compound, space group, system, theory, remark, result
Mo4Au3O12, "Im-3, no. 204", -1% equibiaxial strain in (001), SOGGA, -, "near-Fermi-level density of states (DOS, window half-width ≈ 0.4 eV) 0.301 states/eV per atom"
Cr3Hf2Ta3C8, "P2/m, no. 10", -, r2SCAN, -, "near-Fermi-level density of states (DOS, window half-width ≈ 0.4 eV) 0.310 states/eV per atom; near-EF spin polarization 37.12 %; largest local magnetic moment (spin contribution) 2.399 μ_B"
Sc3As2S, "P6_3/mmc, no. 194", -, PBEsol, -, "near-Fermi-level density of states (DOS, window half-width ≈ 0.4 eV) 0.327 states/eV per atom"
HfZrCu2Ga2, "P-6m2, no. 187", -0.5% uniaxial strain parallel to [0001], BEEF-vdW, -, "near-Fermi-level density of states (DOS, window half-width ≈ 0.4 eV) 0.684 states/eV per atom; elastic strain energy 0.074 meV atom⁻¹; axial stress under uniaxial loading (tensile positive) -0.431 GPa"
Cr3Mo3Si2, "R-3, no. 148", 2.5 GPa, OFR2, -, "near-Fermi-level density of states (DOS, window half-width ≈ 0.4 eV) 0.605 states/eV per atom"
Ge13C3, "R3m, no. 160", -, PBEsol, -, "near-Fermi-level density of states (DOS, window half-width ≈ 0.4 eV) 0.114 states/eV per atom"
Cu4Al, "P2_13, no. 198", +1% equibiaxial strain in (001), LAK, doubtful, "near-Fermi-level density of states (DOS, window half-width ≈ 0.4 eV) 0.278 states/eV per atom"
Li5Ir6Al, "Immm, no. 71", -, r2SCAN+SOC, -, "near-Fermi-level density of states (DOS, window half-width ≈ 0.4 eV) 0.806 states/eV per atom"